According to r2SCAN, the (100) facet of FeNbGe2 in P4/nmm, no. 129 (7.2 Å film) (remark: doubtful) has a work function of 4.44 eV.

According to HSE12, the (100) facet of Ag3PSe4 in Pmn2_1, no. 31 (15.7 Å film) has an ionization potential of 6.09 eV.

According to HSE06, a thin (110)-oriented layer of NaBa2RuO6 (about 12 Å thick, with C for the outermost O) has a net moment of 0.20 μB per atom.

According to HISS, MgCoZn12 in C2/m has a theoretical band gap of 0.00 eV.

According to PBEsol, Zr3InC in Pm-3m, no. 221 has a bulk modulus of 144 GPa.

According to PBEsol+D3(BJ), the (010) facet of Ga2AlP2Sb in Cm, no. 8 (8.0 Å film) has a theoretical smallest direct gap of 1.155 eV.

At the mBEEF level, Te substituting for As in Rb2NaAs in P63/mmc (1 in 8) (remark: doubtful: it includes the strain energy of another functional's geometry) shows a substitution energy of -1.07 eV.

According to PBEsol, the (10-10) surface of Ta2AlC MAX phase in P63/mmc (10.6 Å film) has a surface energy of 3.29 J/m².

At the r2SCAN level, the neutral point defect Zr_Cu in Zr4CuP in P4/mcc, no. 124 (24-atom cell, from the pure elements) shows a defect formation energy of 1.16 eV.

At the TPSS level, the (110) facet of KAuC2 in P4/mmm, no. 123 (9.0 Å film) shows an ionization potential of 4.80 eV.

According to HSE06, the point defect Li_Ag in SrPtAgGa2 in Cmme, no. 67 (1 in 6) (remark: doubtful: it includes the strain energy of another functional's geometry) has a substitution energy of 0.03 eV.

According to LDA, Zr2AlN in C2/m has a theoretical band gap of 0.00 eV.